Computed values

LaNi2Zn5 (Immm), (010) surface, 10.8 Å film
functional: r2SCAN+rVV10
surface formation energy: 1.47 J/m2

ruthenium palladium nickel germanide RuPd2NiGe2 (P4_2/nmc)
functional: v2-sregTM
D(E) averaged from about 0.4 eV below to about 0.4 eV above EF: 0.762 states/eV per atom

BaCuSe2 (P4/nmm), (001) surface, 9.4 Å film
functional: PBEsol
surface formation energy: 0.27 J/m2

ZnTe (F-43m), Hf substituting for Zn, 1 in 16
functional: r2SCAN
substitution energy E_sub: 1.82 eV

HfZr2Ru3Co3Al3 (Imm2)
functional: r2SCAN
bulk modulus K: 196 GPa

intermetallic TiTaRu6 (P4/mmm), neutral ruthenium-on-tantalum antisite defect, 32-site supercell, all Δμ = 0 relative to the elemental phases
functional: r2SCAN+SOC
ΔEf: 0.90 eV

BeCd3Te2Se2 (Cmm2)
functional: r2SCAN-L
remark: doubtful
hole conductivity effective mass (directional harmonic mean): 0.635 m0

Rb4PtAs2 (R-3m), (11-20) surface, 8.7 Å film
functional: PBEsol
E_vac − EF: 2.42 eV

ordered Sn0.5Ge0.5 (P6_3/mmc)
functional: r2SCAN+D3(BJ)
average volume per atom: 28.4 Å3/atom

Y2Sc3SiTe5 (C2/m)
functional: rev-vdW-DF2
remark: doubtful: it includes the strain energy of another functional's geometry
enthalpy of formation: -1.31 eV atom⁻¹

Al4PAsSb2 (P3m1), (11-20) surface, 4.1 Å film
functional: HSE06
average nearest-neighbor distance: 2.442 Å
film thickness measured between the outermost atomic centers: 2.911 Å
shortest interatomic distance: 2.292 Å

intermetallic W3Pd13 (Amm2)
functional: r2SCAN
lattice constant a: 7.622 Å
b: 7.924 Å
lattice constant c: 7.908 Å

copper manganese gallium selenide Cu2MnGaSe4 (I-42m), neutral gallium-on-manganese antisite defect, 32-site supercell, all Δμ = 0 relative to the elemental phases
functional: r2SCAN
ΔEf: 0.09 eV

intermetallic Ca2Pd3Ag (P6_3/mmc), neutral silver-site vacancy, 36-site supercell, all Δμ = 0 relative to the elemental phases
functional: r2SCAN
ΔEf: 1.05 eV

titanium vanadium oxide TiVO4 (I4_1md), (1 1 0) slab, 11.4 Å thin film
functional: HISS
total magnetic moment per atom: 0.17 μ_B/atom

rock-salt ZnO, selenium substituting for oxygen, 1 out of 27
functional: r2SCAN+D4
substitution energy E_sub: 4.51 eV

Ti2NiAl (I4/mmm), (100) surface, 8.2 Å film
functional: HSEsol
remark: doubtful: it includes the strain energy of another functional's geometry
surface formation energy: 2.04 J/m2

intermetallic V2MoCr (Fm-3m), (1 1 0) slab, 6.3 Å thin film
functional: HSE06
E_vac − EF: 4.87 eV

LaPt3Sn (P2), Ga substituting for Sn, 1 in 6
functional: HISS
D(E) averaged from about 0.4 eV below to about 0.4 eV above EF: 0.336 states/eV per atom

Ca2MgSbBi (Cmc21), (010) surface, 8.7 Å film
functional: optB88-vdW
ionization potential: 3.09 eV

zirconium telluride Zr5Te4 (I4/m), chlorine substituting for tellurium, 1 out of 12
functional: r2SCAN
D(E) averaged from about 0.4 eV below to about 0.4 eV above EF: 0.601 states/eV per atom

AlGeTe3 (Cmc21), sheet, 2 layers
functional: r2SCAN+rVV10
theoretical band-gap energy: 0.00 eV

gamma′-GaSe, 2D sheet, 3 monolayers
functional: r2SCAN+rVV10
E_vac − E_CBM: 3.86 eV
observed: GaSe (phase not stated): electron affinity 3.35 eV

intermetallic Ir2Cu3Al3 (P3m1), neutral copper-site vacancy (next to 4 Al, 3 Cu and 4 Ir), 32-site supercell, all Δμ = 0 relative to the elemental phases
functional: HSE06
remark: doubtful: it includes the strain energy of another functional's geometry
ΔEf: 0.44 eV